Computed values

Compound	Space group	Case	Functional	Work function Φ [eV]
Ge2 Te3	-	Al-for-Ge substitution (4-fold site) in a sheet, 3.57% Al-doped	r²SCAN	5.14
In2 Ir1 O6	Pnnm	(100)-oriented surface, 10.0 Å thick film	LDA	6.57
Cu3 Ge2 Sr1	C2/m	(100)-oriented surface, 7.1 Å thick film	r²SCAN	3.71
Ag3 Ca2 Mg1	P3̄m1	(101̄0)-oriented surface, 13.0 Å thick film	HSEsol	3.29
Fe1 Ga2 Ir3	P4/mmm	(101)-oriented surface, 8.5 Å thick film	GGA-PBEsol	4.56
Bi1 Ru2 Sc1	Fm3̄m	(110)-oriented surface, 9.1 Å thick film	HSE	3.98
C4 Mo1 Si2 Ta1	P3m1	(112̄0)-oriented surface, 6.3 Å thick film	GGA-PBEsol	4.56
Mg1 Rh2 Si1	Fm3̄m	(110)-oriented surface, 4.2 Å thick film	HSE	4.21
Pd4NiIn5	P4/mmm	(110) surface, 4.5 Å film	r²SCAN	4.49
Cu1 Pt2	-	slab cut parallel to the (0001) plane, ca. 13 Å thick, outermost platinum exchanged for nickel	PBEsol+SOC	5.01
La1 P2 Pd1 Rh1	-	slab cut parallel to the (100) plane, thickness: approx. 8 Å, indexing: ordered cell	PBEsol+SOC	4.09
Fe2 Ni3 Pt4	C2/m	(100)-oriented surface, 7.8 Å thick film	r²SCAN	4.40
Nb3 Si2	P4/mbm	(100)-oriented surface, 16.8 Å thick film	r²SCAN	4.27
Nb2TiMoC4	I-4m2	(100) surface, 6.6 Å film	GGA-PBEsol	3.77
Hf5Bi4	I4/m	(001) surface, 3.8 Å film	r²SCAN+D3(BJ)	4.19
Sr2Ca6Ir	Fm-3m	(111) surface, 19.5 Å film	SG4	2.69